DFT results

compound  symmetry  system  functional  remark  formation enthalpy [eV]
Be<sub>2</sub>Zn<sub>4</sub>SSe<sub>5</sub>  P3m1  Be<sub>Zn</sub>[0] (site 1 of 4), 48-atom cell, from the pure elements  PET-MAD-S 1.6 (machine-learned potential)  -  -0.2
Ba<sub>2</sub>Mg<sub>4</sub>GaSn<sub>3</sub>  P-4m2  Ba<sub>i</sub>[0], 30-atom cell, from the pure elements  SOGGA11  doubtful: it includes the strain energy of another functional's geometry  2.4
Hf<sub>3</sub>ZrS<sub>4</sub>Se<sub>4</sub>  P2/m  V<sub>Se</sub>[0] (next to 1 Hf and 2 Zr), 24-atom cell, from the pure elements  r2SCAN+D3(BJ)  -  3.8
Ti<sub>5</sub>Co<sub>6</sub>Cu  C2/m  V<sub>Co</sub>[0] (14-fold site), 24-atom cell, from the pure elements  DFT-r2SCAN  -  0.9